Crystal & Space group & System & Theory & Density of states within about 0.4 eV of the Fermi energy [states/eV per atom] \\
\hline
In1 Sc6 Zn1 & P4/mmm & - & DFT (LDA) & 1.416 \\
Ru1 Si1 Ta1 & P2$_{1}$/m & neutral ruthenium-on-silicon antisite (RuSi) (next to 3 Ru and 6 Ta), 36-atom host supercell & r2SCAN+D3(BJ) & 0.587 \\
Ge3 Nb4 Si5 Ti4 & Pm & neutral niobium-site vacancy (VNb) (next to 4 Ge, 2 Nb, 4 Si and 2 Ti), 32-atom host supercell & DFT-PBEsol & 0.633 \\
Ag12 Au3 In1 & P4/mmm & neutral gold-site vacancy (VAu) (site 1 of 2), 32-atom host supercell & WC & 0.292 \\
Pd3 Pt12 V1 & P4/mmm & gold dopant on a platinum site (Au$_\text{Pt}$) (site 3 of 5), x_Au = 2.08% & DFT-PBEsol & 1.332 \\
Nb3WAl2C2 & P3m1 & neutral N interstitial, 32-atom cell & DFT-HSE06 & 0.300 \\
Ta2RhAl3 & P63/mmc & Sc substituting for Ta, 1 in 12 & r2SCAN+SOC & 0.567 \\
ZrWSi & Pnma & - & DFT-HSE06 & 0.313 \\